r2SCAN+rVV10 gives monoclinic ReSeBr3 (C2/m) a formation energy of -0.38 eV per atom. r2SCAN predicts that monoclinic H2SiO (P2_1/m) has a formation energy of -1.06 eV per atom. PBEsol gives tetragonal CsLaRu2O7 (P4/mmm) a formation energy of -1.68 eV per atom. r2SCAN gives NaCuS (Pnma) a formation energy of -0.80 eV per atom.